Computed values

When an ordered monolayer of the sulfonic acid C4H10O3S (R-SO3H → RSO3* + ½ H2, R = butyl) on clean Au(111) (coverage 3.92 molecules nm⁻², 2 per surface cell) is calculated with rev-vdW-DF2 (remark: this kind of calculation missed its lab check; without the herringbone reconstruction), the monolayer thickness (from the uncoated surface's top atom to the molecules', not counting H) is 6.8 Å.
We ran rev-vdW-DF2 on an ordered monolayer of the carboxylic acid C13H23F3O2 (R-COOH → RCOO* + H*, R = 12,12,12-trifluorododecyl, H* on a surface anion) on clean wurtzite ZnO(10$\bar{1}$0) (coverage 3.98 molecules nm⁻², 2 per surface cell) (remark: this kind of calculation missed its lab check) and found that its monolayer thickness (from the uncoated surface's top atom to the molecules', not counting H) is 14.4 Å.
When an ordered monolayer of the thiol C12H23F3S (R-SH → RS* + H*, R = 12,12,12-trifluorododecyl, H* on a surface anion) on clean rutile TiO$_2$ (110) surface (coverage 3.92 molecules nm⁻², 3 per surface cell) is calculated with rev-vdW-DF2 (remark: this kind of calculation missed its lab check; sensitive to the slab's thickness; not every molecule is bonded to the surface; protons moved, so the layer isn't quite the equation's product), the monolayer thickness (from the uncoated surface's top atom to the molecules', not counting H) is 13.5 Å.
We ran rev-vdW-DF2 on an ordered monolayer of the thiol C8H18S (R-SH → RS* + ½ H2, R = octyl) on bare WC(0001), ending in W (coverage 5.47 molecules nm⁻², 2 per surface cell) (remark: this kind of calculation missed its lab check) and found that its monolayer thickness (from the uncoated surface's top atom to the molecules', not counting H) is 11.1 Å.
When an ordered monolayer of the sulfonic acid C12H26O3S (R-SO3H → RSO3* + H*, R = dodecyl, H* on a surface anion) on clean rutile SnO$_2$ (110) surface (coverage 4.66 molecules nm⁻², 2 per surface cell) is calculated with rev-vdW-DF2 (remark: this kind of calculation missed its lab check; sensitive to the slab's thickness; not every molecule is bonded to the surface), the monolayer thickness (from the uncoated surface's top atom to the molecules', not counting H) is 14.9 Å.
We ran rev-vdW-DF2 on an ordered monolayer of the carboxylic acid C7HF5O2 (R-COOH → RCOO* + H*, R = pentafluorophenyl, H* on a surface anion) on bare Cu2O(111) (3.23 molecules per nm², 2 per cell) (remark: this kind of calculation missed its lab check; a non-stoichiometric surface may be more stable; includes a rearrangement of the surface) and found that its monolayer thickness (from the uncoated surface's top atom to the molecules', not counting H) is 6.6 Å.
When an ordered monolayer of the phosphonic acid C12H24F3O3P (R-PO(OH)2 → RPO3H* + H*, R = 12,12,12-trifluorododecyl, H* on a surface anion) on bare GaN(10-10) (3.04 molecules per nm², 1 per cell) is calculated with rev-vdW-DF2 (remark: this kind of calculation missed its lab check; protons moved, so the layer isn't quite the equation's product), the monolayer thickness (from the uncoated surface's top atom to the molecules', not counting H) is 12.9 Å.
When an ordered monolayer of the carboxylic acid C5H10O2 (R-COOH → RCOO* + ½ H2, R = butyl) on bare CoSi2(111), ending in a Si-Co-Si trilayer (4.1 molecules per nm², 2 per cell) is calculated with rev-vdW-DF2 (remark: this kind of calculation missed its lab check), the monolayer thickness (from the uncoated surface's top atom to the molecules', not counting H) is 6.1 Å.
We ran rev-vdW-DF2 on an ordered monolayer of the carboxylic acid C5H10O2 (R-COOH → RCOO* + H*, R = butyl, H* on a surface anion) on bare rutile GeO2(110) (2.8 molecules per nm², 1 per cell) (remark: this kind of calculation missed its lab check; sensitive to the slab's thickness) and found that its monolayer thickness (from the uncoated surface's top atom to the molecules', not counting H) is 3.1 Å.
We ran rev-vdW-DF2 on an ordered monolayer of the thiol C10H5F17S (R-SH → RS* + H*, R = 1H,1H,2H,2H-perfluorodecyl, H* on a surface anion) on bare hexagonal La$_2$O$_3$(0001) (coverage 3.74 molecules nm⁻², 2 per surface cell) (remark: this kind of calculation missed its lab check; includes a rearrangement of the surface) and found that its monolayer thickness (from the uncoated surface's top atom to the molecules', not counting H) is 14.2 Å.
When an ordered monolayer of the amine C10H6F17N (R-NH2 → RNH2*, R = 1H,1H,2H,2H-perfluorodecyl) on bare tetragonal SrTiO3(001), SrO-ended (coverage 1.65 molecules nm⁻², 1 per surface cell) is calculated with rev-vdW-DF2 (remark: this kind of calculation missed its lab check), the monolayer thickness (from the uncoated surface's top atom to the molecules', not counting H) is 8.5 Å.
When an ordered monolayer of the phosphonic acid C6H2F5O3P (R-PO(OH)2 → RPO3H* + ½ H2, R = pentafluorophenyl) on clean TiN(100) surface (coverage 3.2 molecules nm⁻², 2 per surface cell) is calculated with rev-vdW-DF2 (remark: this kind of calculation missed its lab check), the monolayer thickness (from the uncoated surface's top atom to the molecules', not counting H) is 7.9 Å.